DFT results

DFT-HSE06 gives the Cs1 I1 O6 Ti1(11-20) surface (space group P312, No. 149) (t_film = 10.4 Å) a calculated electronic band gap of 3.9 eV.
DFT-r2SCAN predicts that a (11-20) surface slab of F6 K1 Pt1 (~7 Å thick) (remark: doubtful: the average over energy may be far from the value at the Fermi level itself, and can even change the other way) has a N(E) within ~0.2 eV of EF of 1.618 states/eV per atom.
MACE-MPA-0 (machine-learned potential) gives a neutral missing Sn atom (v_Sn) (site 1 of 2) in Si5 Sn1 (space group P3m1, No. 156) (supercell of 36 atoms, under tin-rich conditions) a defect formation enthalpy ΔHf of 1.1 eV.
DFT-r2SCAN predicts that an O substitutional on N (O_N) in Al1 N4 Sc1 Y2 (space group I-4, No. 82) (dopant: O, 6.25%) (remark: doubtful: the moment doesn't fit the electron count, so bands are partly filled on this k-mesh) has a net spin magnetisation per cell of 0.771 μ_B and a highest spin magnetic moment among all atomic sites of 0.033 μ_B.
rVV10 predicts that Mo1 Nb2 Se4 Te2 (space group P3m1, No. 156) (remark: doubtful) has a N(E) within ~0.4 eV of EF of 0.622 states/eV per atom.
DFT-HSE06 predicts that a neutral La-on-Pt antisite (site 1 of 3) in La2Pt4SnSi3 (space group P-4m2) (30-atom cell) has a N(E) within ~0.4 eV of EF of 0.359 states/eV per atom.
PET-OMat-S (machine-learned potential) gives HfTi2Ru2NiGa2Al (space group Amm2) an atomic volume of 15 Å³ per atom.
DFT-PBEsol gives C4 Hf1 Nb1 Ta1 Ti1 (space group P-1, No. 2) a N(E) within ~0.4 eV of EF of 0.291 states/eV per atom, a highest phonon frequency at q = 0 for the cell used in the calculation of 740.7 cm^-1 and a ΔH_mix relative to HfNbTi2C4 (C2/m) and HfNbTa2C4 (C2/m) of -15.40 meV atom⁻¹.
DFT-r2SCAN predicts that Co substituting for Ni in MgNi2O4 (space group Cmcm) (1 in 12) has a N(E) within ~0.4 eV of EF of 0.193 states/eV per atom, a spin polarisation near the Fermi level of 86.12 %, a net spin magnetisation per cell of 11 μ_B and a highest spin magnetic moment among all atomic sites of 1.090 μ_B.
MVS predicts that Al1 Fe4 Si2 V1 (space group R-3m, No. 166) (remark: doubtful: the gap is so narrow that the bands may be inverted) has a CBM effective mass of 2.02 m₀.
HISS gives Ca2CdSbBi (space group Cmc21) a calculated electronic band gap of 0.6 eV.
HISS predicts that a (100) film of Cu5Zn2Al (about 7 Å thick ({110} on the underlying tetragonal axes), with Sn for the outermost Al) has a vacuum work function of 4.5 eV.